DFT results

Nb3SI3Br3Cl (space group P3m1) / r2SCAN+rVV10 / average volume per atom: 27.5 Å³ per atom
AsBa₂Fe₄P₃ (space group Amm2, orthorhombic) / r2SCAN meta-GGA / average volume per atom: 19.9 Å³ per atom
Al₃MnNb₂ (space group P6₃/mmc, hexagonal) / r2SCAN meta-GGA / average volume per atom: 15.5 Å³ per atom
CsCu2OsCl8 (space group C2/m) / r2SCAN+rVV10 / average volume per atom: 25.9 Å³ per atom
AsB₃Rh₆ (space group P2₁/m, monoclinic) / r2SCAN meta-GGA / average volume per atom: 12.2 Å³ per atom
Hf4Co2Zn5 (space group P2/m) / r2SCAN meta-GGA / average volume per atom: 16.6 Å³ per atom
AuGd₃Mg₃Tl₂ (space group P6̄2m, hexagonal) / r2SCAN meta-GGA / average volume per atom: 24.9 Å³ per atom
AmBO3 (space group Pnma) / r2SCAN meta-GGA / average volume per atom: 11.6 Å³ per atom
Hg₅In₂Se₈ (space group I4̄m2, tetragonal) / r2SCAN+rVV10 / average volume per atom: 28.5 Å³ per atom
Ca2YCu4Ge4 (space group Immm) / r2SCAN meta-GGA / average volume per atom: 17.8 Å³ per atom
BrCl₅RuTl₂ (space group Fmm2, orthorhombic) / r2SCAN+rVV10 / average volume per atom: 25.8 Å³ per atom
Ag₃NbO₄ (space group C2/c, monoclinic) / r2SCAN meta-GGA / average volume per atom: 15.4 Å³ per atom
BaIn₆Sn₂ (space group P4/mmm, tetragonal) / r2SCAN meta-GGA / average volume per atom: 29.6 Å³ per atom
Hf₃NPt (space group Cmcm, orthorhombic) / r2SCAN meta-GGA / average volume per atom: 16.5 Å³ per atom
La6SeS5 (space group C2/m) / r2SCAN+rVV10 / average volume per atom: 25.7 Å³ per atom
Ge₂S₆Sn (space group C2/c, monoclinic) / r2SCAN+rVV10 / average volume per atom: 24.4 Å³ per atom